Computed values

Within ωB97M-V//r²SCAN+rVV10, ZrCp(NMe2)3 adsorbed on Si(100)-(2×1), with one F on each dimer atom (intact molecule, surface coverage 0.85 nm^-2) (remark: not checked against measurements; at best metastable, as a reacted form is lower in r2SCAN+rVV10) is found to have an adsorbate binding energy Eb (more negative = stronger binding) of -1.70 eV. the aqueous cleavage of the Si-C bond of Si(OH)F2-CH2SiH3 (a cluster model of SiC or SiCO) by water (helped by NH3) (3 further explicit waters, etchant at 1 mol/L, associative path) was studied in LC-ωPBE-D3(BJ)/SMD//B3LYP-D4 (remark: this method missed its lab check), where its free energy of activation ΔG_act (25 °C, max. rise from reactants or any prior minimum) equals 146.8 kJ mol⁻¹ and its log10 of the Eyring rate constant per bond (s⁻¹) at 25 °C and 1 M etchant equals -12.9. CH3 adsorbed on Al/Co-terminated CoAl(110) precovered with 4.4 AlCl per nm² (0.91 nm² cell) was studied in optB88-vdW//rev-vdW-DF2 (remark: the same calculation in rev-vdW-DF2 missed its lab check on clean surfaces), where its adsorption energy ΔE_ads (exothermic negative) equals -2.20 eV and its shift in adsorption energy vs. the clean surface (positive if weaker) equals -0.02 eV. the gas-phase reaction MoO2Br2 + Si(NH2)4 → MoO2(NH2)Br + SiBr(NH2)3 (second reactant: a molecular model of an amino group; surface modeled: silicon nitride) was studied in transition-state theory with Eckart tunneling on PW6B95-D3(BJ)//ωB97X-D3(BJ) (ωB97X-V for some structures) (remark: not checked against measurements; the pair has a much lower bound form, so the molecule may stay on the site instead; another of the model's groups binds in the highest saddle, which may lie too low; a lower saddle may exist; overstated, as the saddle lies below the reactants), where its log10 k at 100 °C (high-pressure limit, k in cm³ molecule⁻¹ s⁻¹) equals -15.4, its log10 k at 200 °C (high-pressure limit, k in cm³ molecule⁻¹ s⁻¹) equals -15.7, its log10 k at 300 °C (high-pressure limit, k in cm³ molecule⁻¹ s⁻¹) equals -15.8 and its log10 k at 400 °C (high-pressure limit, k in cm³ molecule⁻¹ s⁻¹) equals -15.9. Within HISS, Mg on Hf's site in HfO2 [Pca21] (net spin 0 μB at charge 0 and 1 μB at charge -1) (remark: one charge is never the lowest (negative U); from an extrapolated curve; such values missed their lab check) is found to have a relaxation energy in charge state 0, from the equilibrium geometry of charge state -1 of 3.80 eV. Within DFT-r2SCAN, a complex of antisite carbon on the silicon sublattice and hydrogen at an interstitial site in beta-carborundum (3C polytype, charge 0, C3v symmetry, atom: the defect's C, with 3 C and 1 H as neighbours) is found to have an on-site IFC along the stiffest principal axis (rest of the lattice fixed) of 25.9 eV/Å², an on-site force constant along the intermediate principal axis (all other atoms fixed) of 25.8 eV/Å² and a lowest eigenvalue of the single-atom Hessian (all other atoms frozen) of 11.2 eV/Å². Within rev-vdW-DF2, the reaction Mo(CH2CHCH2)Cp(CO)2* + O* → Mo(cyclo[CCHCHCHCH])(CH2CHCH2)(CO)2* + OH* on Mo(110) precovered with 9.1 O per nm² (surface cell area 1.75 nm²) (remark: this method missed its lab check on clean surfaces' barriers) is found to have an activation energy Ea (reference: reactants adsorbed separately) of 1.83 eV. Rhenium diffusion via vacancies in AlSc [Pm3̄m] (Re substituting for Sc together with an Sc vacancy as the initial state, whose lowest-energy solute-vacancy complex places Re on an Al site) was studied in DFT-r2SCAN (remark: not checked against measurements; activation energies built on it missed their lab check), where its activation energy for migration in three dimensions equals 2.21 eV and its highest saddle-point energy for solute jumps, relative to the most stable solute–vacancy pair equals 2.21 eV. The band of the Si-O stretch of OH bonded to Si (mixed with the bend of OH bonded to Si; motion of the slab's own bonds; the lower in wavenumber of 2 such; one mode per cell) at the reacting site after the step O-H* + SiCl4 → O-SiCl3* + HCl on amorphous SiO2 with 4.1 OH per nm² (1.5 nm² cell) was studied in r²SCAN+rVV10 (remark: one small patch, and a learned potential made the glass; the product may have lower forms), where its mean bond length ⟨r⟩ of the stretching bonds equals 1.630 Å, its axial component of the bond's Cartesian interatomic force constant equals 26.0 eV/Å² and its weight of the assigned motion in the band equals 48 %. Within HSE06 on r²SCAN geometries, Mg-doped AlP (F-43m, 3.8×10²⁰ cm⁻³, 1.56% of Al sites substituted) (periodically repeated neutral dopants, lattice constants fixed at the undoped r2SCAN values, no SOC) (remark: not checked against measurements) is found to have a theoretical energy gap of the pure host crystal of 2.286 eV. an extra Co atom in amorphous ZrSiO4 (Fermi level at mid-gap) was studied in HSE06 on r²SCAN geometries (remark: not checked against measurements; a learned potential made the glass), where its most stable charge state equals 2 e. An In atom (bonded to 5 O at 2.07 to 2.23 Å) (the lower in coupling of 2 such) in amorphous In-Ga-Zn oxide (In:Ga:Zn = 2:3:1) (defect-free, quenched sample 4) was studied in DFT-r2SCAN (remark: such values missed their lab check, which had only other elements; a learned potential made the glass; the sign means little, as η is near 1), where its quadrupole coupling constant C_Q of ¹¹⁵In equals 189 MHz and its electric field gradient asymmetry parameter equals 0.92. Within LAK on r²SCAN geometries, an O atom (bonded to 2 In and 1 Zn; to 2 In and 2 Zn without the defect; 2.65 Å from the defect) at interstitial H (charge +1; as a hydroxyl; nearest metals Zn at 2.5 Å, In at 2.6 Å, In at 2.7 Å, In at 3.1 Å and Zn at 3.1 Å) in amorphous indium-zinc oxide (2:1 In:Zn) (remark: such values missed their lab check; a learned potential made the glass; includes a lasting rearrangement of the glass) is found to have a ¹⁷O quadrupolar coupling constant C_Q of 5.53 MHz. An O atom (bonded to 1 In and 3 Zn; 3.97 Å from the defect) at interstitial H (charge -1; as a hydroxyl; nearest metals Zn at 2.5 Å, In at 2.5 Å, Zn at 2.6 Å, In at 2.7 Å and Zn at 2.7 Å) in amorphous indium-zinc oxide (1:3 In:Zn) was studied in HSE06 on r²SCAN geometries (remark: such values missed their lab check; a learned potential made the glass; it may ionize in a larger cell; metals trap two of the electrons, and in HSE06 such forms are almost never as stable as charge +1), where its ¹⁷O quadrupolar coupling constant C_Q equals -2.65 MHz. The etch step Cl(g) → Cl (on its neighbour Si), with none of the surface's bonds parted (the first reaction of Cl• near the Ge-Si back bond of (*Si)2(*SiCl)GeCl) on Cl-terminated Si₀.₅Ge₀.₅(100)-(2×1) surface with one Cl per dimer atom (near the site: one Si atom starts bonded to Si at 2.35, Ge at 2.38, Ge at 2.40, Ge at 2.40 Å, 1.22 nm² cell) was studied in HSE06-D3(BJ)//r²SCAN+rVV10 (remark: this method missed its lab check on barriers; another bond may react more easily; its electronic state is in doubt; one random arrangement of the alloy; semilocal DFT tends to lower or remove radicals' barriers; the etchant has already bound at the start; the saddle may be that of another motion), where its Ea from the initial state of the path equals 0.00 eV. the first intermediate in the aqueous cleavage of the Si-Si bond of SiH3-SiH3 (a cluster model of silicon) by HF2⁻ (2 further explicit waters, etchant at 1 mol/L, associative path; at this point: adduct) was studied in B3LYP-D4/C-PCM, where its Si–Si_LG distance (LG: leaving group) equals 2.347 Å, its length of the new Si-F bond equals 1.975 Å and its bond angle between the newly attached and departing groups equals 89 °. Within DFT-PBEsol, Sc on Ir's site at the 1/2⟨110⟩ 60° dislocation in Ir [Fm-3m] (Burgers vector 1/2⟨110⟩, line along ⟨110⟩, glide plane (111), one defect per 8.1 Å of line) is found to have a core-centre distance of the minimum-energy site of 3.6 Å. Within HISS, O_i in amorphous InGaZnO₄ generated with a cooling rate of 270 K/ps (site where the defect resides as a peroxide in charge state 0, first O coordinated by In (2.15 Å), In (2.21 Å), Zn (2.36 Å), second O by Zn (1.99 Å), Zn (2.12 Å)) (remark: a learned potential made the glass; not checked against measurements, and a related check on crystals missed; a single hole may be bound too weakly; one site in one model; a lower form of another sort isn't counted) is found to have a (-/0) level's depth below the conduction band minimum of 0.63 eV, a (2-/-) level's depth below the conduction band minimum of 1.89 eV, an acceptor ionization energy (-/0) of 2.79 eV and a (2-/-) level relative to the valence band maximum of 1.53 eV. Within transition-state theory on HSE06-D3(BJ)//r²SCAN+rVV10, the reaction O-H* + O-B(OH)2* → (O)2B(OH)* + H2O (condensation; following O-H* + BCl3 → O-BCl2* + HCl and then O-BCl2* + H2O → O-BCl(OH)* + HCl and then O-BCl(OH)* + H2O → O-B(OH)2* + HCl; the grafted B is bonded to one O of the surface) on hydroxylated α-Al₂O₃ (0001) with a bridging OH density of 15.3 nm⁻² (1.37 nm² supercell) (remark: not checked against measurements) is found to have a log10 of the first-order rate constant for barrier crossing in 1/s at 100 °C of -9.6, a log10 of the first-order rate constant for barrier crossing in 1/s at 200 °C of -4.9, a log10 of the first-order rate constant for barrier crossing in 1/s at 300 °C of -1.9 and a log10 of the first-order rate constant for barrier crossing in 1/s at 400 °C of 0.2. an unsupported 2-cation-layer Hf₀.₅Zr₀.₅O₂ (101) slab cleaved from the tetragonal P42/nmc phase (orientation referred to a 3.6 Å × 3.6 Å × 5.2 Å cell, cation planes alternately Hf and Zr, 4 surface O per 45 Å² on each face replaced with 2 F apiece) was studied in PBEsol on r²SCAN+rVV10 geometries (remark: not checked against measurements; the film left that phase as it relaxed, and what it became depends on the search), where its vacuum-level difference ΔE_vac between the two sides (absolute value) equals 0.04 eV. the surface step CH₃CH₂OH* + F* → CH₃CH₂O* + HF* on an Ru(0001) slab carrying 11.8 preadsorbed F atoms per nm² (surface cell area 1.02 nm²) was studied in rev-vdW-DF2 (remark: this method missed its lab check on clean surfaces' barriers; an adsorbed state may be short-lived), where its reverse reaction barrier with respect to separately adsorbed products equals 1.39 eV. Within DFT-r2SCAN, diffusion of interstitial argon in tantalum(IV) carbide [Fm3̄m] (at the rate-limiting saddle point for three-dimensional migration, Ar adjacent to 4 C and 4 Ta, while at equilibrium Ar replaces one C and pushes it off its site) (remark: rough, from a coarse k-mesh) is found to have a relaxation volume of 24.6 Å³. Within LAK on r²SCAN geometries, an H atom (neighbours Ga at 1.54 Å (which has 3 O), Ga at 2.11 Å (5 O); nearest O at 2.37 and 2.42 Å) at an O vacancy with one H 4.3 Å away (charge +1; as H on metal; the missing O was bonded to 1 In and 2 Ga; the metals nearest to the vacant site are Ga at 1.9 Å, In at 2.0 Å, Ga at 2.3 Å, In at 2.9 Å and Ga at 3.5 Å) in amorphous indium-gallium oxide (1:2 In:Ga) (remark: such values missed their lab check, which had only other elements; a learned potential made the glass) is found to have an electric quadrupole coupling constant C_Q of the ²H nucleus of 0.090 MHz and an electric field gradient asymmetry parameter of 0.22. An F atom (bonded to C, and to Zr of the surface) of intact adsorbed hexafluorobutadiene on hydroxyl-covered monoclinic ZrO₂(1̄11) with a bridging OH density of 4.5 × 10¹⁴ cm⁻² (coverage 0.75 × 10¹⁴ cm⁻²) was studied in r²SCAN+rVV10, where its internuclear distance of the fluorine-carbon bond equals 1.46 Å, its bond length between adsorbate F and surface Zr equals 2.39 Å and its height h above the top non-H atom of the adsorbate-free slab equals 0.9 Å.